[rev-vdW-DF2] InGaZnO4 (amorphous, surface OH: 6.9 nm⁻²), band of the Ga-O stretch of OH bonded to two Ga (mixed with the In-O stretch of OH bonded to Ga and In; the lower in wavenumber of 2 such; one mode per cell) at the reacting site after the step O-GaMe2* + H2O → O-GaMe(OH)* + CH4 (earlier: GaMe3 binds at O-H and loses Me as CH4), cell area 1.2 nm² (remark: such values missed their lab check in r2SCAN+rVV10; one small patch, and a learned potential made the glass; the product may have lower forms; less sure, as it couples to atoms that were held): harmonic vibrational wavenumber ν̃ = 398 1/cm
[TASK] •N≡Si2Ga dangling bond with an added F, near the interface of Si3N4 on polar-face Al0.25Ga0.75N, d = 1.1 Å into a-Si3N4 from the metal-polar (0001) Al0.25Ga0.75N interface (#1) (remark: one site in one model; shallow levels aren't counted; a lower structure may be missing; the passivant doesn't stay bonded at the defect; the defect moves or rebonds away from this site; the carrier is trapped on other atoms nearby): thermodynamically stable charge state for EF at the Al0.25Ga0.75N valence band maximum = 1 e, favored charge state under n-type-limit conditions, EF = EC of Al0.25Ga0.75N = -2 e
[PBEsol] titanium disilicide (Fddd), randomly distributed substitutional F on Si sites, concentration 9% on the silicon sublattice, 6.2 per 100 sites overall (remark: many defects may have changed form on relaxing): root-mean-square displacement of atoms from their ideal lattice positions = 0.25 Å, greatest principal strain in any simulation cell with respect to the perfect crystal of equal volume, uncertain by ≤2 points = 0.7 %
[optB86b-vdW on r2SCAN geometries] nickel disilicide (Fm-3m), Sb substituting for Ni (Sb_{Ni}), rich limits from the elemental reference phases or the onset of spontaneous vacancy formation, neglecting secondary compound phases (remark: not checked against measurements): dissolution energy of Sb from bulk Sb (Ni-rich) = 5.28 eV, dissolution energy of Sb from bulk Sb (Si-rich) = 4.29 eV
[PBEsol] Co (Fm-3m), adsorbed atomic O on the (111) surface, unreconstructed, with the B step (close-packed, with a triangular microfacet), on the vicinal (332) surface with terraces 11.3 Å wide, one O per 7.3 Å of step, with O in the terrace's middle, in an hcp hollow, bonded to 3 Co of the terrace (remark: converged only to about 0.04 eV): WF shift vs. the pristine surface = 0.09 eV
[r2SCAN ΔSCF] amorphous InGaZnO_x (In/Ga/Zn molar ratio 2/1/1), nearest metal to an H on metal at an O vacancy holding two H (charge 0) (remark: not checked against measurements; a learned potential made the glass; some sites include a lasting rearrangement of the glass): In 3d chemical shift with respect to the average In 3d binding energy in the defect-free film, highest of 8 sites where that atom is indium = 0.64 eV, 1σ spread of the In 3d core-level binding-energy shift over 8 sites where that atom is In = 0.22 eV, average In 3d BE shift for the 5 sites with 4 O and 1 H nearest neighbors (vs. the In mean in the defect-free film) = 0.28 eV, average In 3d BE shift for the 3 sites with 5 O and 1 H nearest neighbors (vs. the In mean in the defect-free film) = 0.08 eV
[r2SCAN on HSE06 geometries] ordered Hf0.5Zr0.5O2 (Pc), N-W pair (N_{O}–W_{Hf}), polar orthorhombic phase, Hf and Zr in alternate (001) planes, charge -1, spin 1, on the O site with 2 Hf and 2 Zr at a mean 2.19 Å, about C1 symmetry, nucleus: Hf with 6 O at 2.06 to 2.24 Å and 1 N at 2.19 Å, 3.42 Å from the atom with the most spin (remark: hardly checked against measurements for such a metal; the isotropic part lacks core polarization): ¹⁷⁷Hf Fermi contact hyperfine interaction = 13.2 MHz, dipolar ¹⁷⁷Hf hyperfine coupling constant T (A∥ = a_iso + 2T) = 0.48 MHz
[r2SCAN] Mn substituting for Al at the coincidence interface of Al3Sc(111) with N-terminated WC-type TaN(0001), substituting on the most open Al site, one solute atom per 0.87 nm², matched at 1:4 surface cells, rotated by 0°, TaN strained by -1.6% and -1.6% (remark: not checked against measurements; an idealized interface, with no sites tried inside the TaN): energy of the segregated solute minus that of the solute on a substitutional site in bulk Al3Sc = -0.03 eV
[HSE06 + one-dimensional multiphonon theory] bixbyite indium(III) oxide (Ia-3), F-vacancy pair (F_{O}–V_{In}), 6-fold O-coordinated In site, mean distance 2.19 Å, total magnetic moment 1 μB for q = +1 and 0 μB for q = 0 (remark: one charge is never the lowest (negative U); a lower electronic state was found; the host also self-traps holes; from an extrapolated curve; such values missed their lab check badly, and real capture can be far faster): direct multiphonon hole capture cross-section at room temperature, charge state 0 = 1.7e-15 cm², direct multiphonon hole capture cross-section at 150 K, charge state 0 = 1.6e-15 cm², direct multiphonon hole capture cross-section at 450 K, charge state 0 = 1.8e-15 cm², hole capture coefficient Cp at room temperature by direct multiphonon capture, initial charge state 0 = 9.1e-09 cm³/s, thermal activation energy of σp near 300 K, hole capture by the defect in charge state 0 = 0.00 eV
[DD-r2SCAN + one-dimensional multiphonon theory with HSE06 coupling] aluminum nitride, Co substituting for Al (Co_{Al}), total magnetic moment 5 μB for q = +1 and 4 μB for q = 0 (remark: other routes probably dominate; such values missed their lab check badly, and real capture can be far faster): direct multiphonon hole capture cross-section at room temperature, charge state 0 = 8.7e-19 cm²
[r2SCAN] silicon, Sn-C pair (Sn_{Si}–C_{i}), total magnetic moment 1 μB for q = +1 and 0 μB for q = 0 (remark: from an extrapolated curve; such barriers missed their lab check, and real ones can be far lower): ΔEb for electron capture, q = +1 (classical, from potential energy curves along the configuration coordinate) = 0.91 eV, height of the crossing point above the initial-state minimum in the configuration coordinate diagram, hole capture at q = 0 = 0.01 eV
[r2SCAN+rVV10] TiSi2O6 glass, one Ne atom, at one cell's bottleneck, in a ring of 3 Ti, 4 Si and 7 O atoms, centred 2.22 Å from the nearest atom of the undisturbed glass, closest contact Ne to O 2.40 Å, at the transition state (remark: a learned potential made the glass): Bader atomic charge Q(Ne) = -0.03 e, greatest distance moved by any atom of the glass = 0.19 Å, distortion energy of the glass matrix = 0.13 eV
[HSE06 ΔSCF on r2SCAN geometries] amorphous oxide of In and Zn in the atomic ratio 2:1, In atom (with a share of the trapped electrons; neighbours O at 2.13, 2.15 and 2.24 Å; nearest metal Zn at 3.20 Å; 1.56 Å from the defect) at an O vacancy (charge 0; the missing O was bonded to 3 In; nearest metals In at 1.6 Å, In at 2.0 Å, In at 2.4 Å, Zn at 3.1 Å and In at 3.5 Å) (remark: not checked against measurements; a learned potential made the glass): In 3d chemical shift in binding energy, referenced to the average of all In sites in the defect-free film = -0.27 eV
[binary-encounter-Bethe (BEB) theory on G0W0 levels//ωB97X-D3(BJ)] gaseous PH3, name: phosphine (remark: this method missed its lab check): maximum total EI cross section = 5.08 Å²
[r2SCAN] Co diffusion along the (21-31) twin boundary in hcp Ru (remark: this method missed its lab check): [-12-1-3] diffusion activation energy, migration plus any defect formation = 2.28 eV, activation energy including any defect formation (in the plane, perpendicular to [-12-1-3]) = 2.87 eV, change in diffusion activation energy from bulk to boundary (direction of lowest activation energy) = -2.52 eV, Ea,gb(min) − Ea,bulk + ΔE_seg = -3.02 eV
[r2SCAN-D4//ωB97X-D3(BJ)] gas-phase dissociative electron attachment e⁻ + Hf(OMe)3(OSiMe3) → Hf(OMe)2(OSiMe3)⁻ + OCH3 (remark: not checked against measurements): thermodynamic threshold (T = 0 K) = 4.58 eV